Crystal, Space group, Case, Functional, Calculated widest gap in the density of states around E_F [eV], Calculated occupied-unoccupied gap [eV]
SnMgSi2O6, No. 15, "neutral magnesium on the tin site (MgSn), cell size N_atoms = 60", ωB97X, 9.531, 9.531